{"formula": "RuSe", "sg": "#129", "xc": "r2SCAN+rVV10", "permittivity at 633 nm (ε1)": 14, "permittivity at 633 nm (ε2)": 17}
{"formula": "TiV", "sg": "#129", "xc": "r2SCAN", "permittivity at 633 nm (ε1)": 4.8, "permittivity at 633 nm (ε2)": 18}
{"formula": "SrPt2GaSi", "sg": "P4/nmm", "xc": "r2SCAN", "permittivity at 633 nm (ε1)": -11, "permittivity at 633 nm (ε2)": 17}
{"formula": "CuAuIn2", "sg": "Amm2", "xc": "r2SCAN", "permittivity at 633 nm (ε1)": -20, "permittivity at 633 nm (ε2)": 21}
{"formula": "Rh4CuZn3", "sg": "I4/mmm", "xc": "r2SCAN", "permittivity at 633 nm (ε1)": -2.5, "permittivity at 633 nm (ε2)": 11}
{"formula": "La2ZnGa", "sg": "Fm-3m", "xc": "r2SCAN", "permittivity at 633 nm (ε1)": -3.4, "permittivity at 633 nm (ε2)": 24}
{"formula": "MoPd2Cu", "sg": "P4/mmm", "xc": "r2SCAN", "permittivity at 633 nm (ε1)": 0.04, "permittivity at 633 nm (ε2)": 29}
{"formula": "La8Mg2Zn", "sg": "#12", "xc": "r2SCAN", "permittivity at 633 nm (ε1)": -14, "permittivity at 633 nm (ε2)": 24}
{"formula": "Li8AuCd3", "sg": "Cm", "xc": "r2SCAN", "permittivity at 633 nm (ε1)": -12, "permittivity at 633 nm (ε2)": 3.9}
{"formula": "Ni5GeP", "sg": "#123", "xc": "r2SCAN", "permittivity at 633 nm (ε1)": -6.3, "permittivity at 633 nm (ε2)": 19}
{"formula": "Ba2RuAuN", "sg": "#123", "xc": "r2SCAN+rVV10", "permittivity at 633 nm (ε1)": -3.0, "permittivity at 633 nm (ε2)": 10}
{"formula": "BaAu11Al", "sg": "#12", "xc": "r2SCAN", "permittivity at 633 nm (ε1)": -12, "permittivity at 633 nm (ε2)": 15}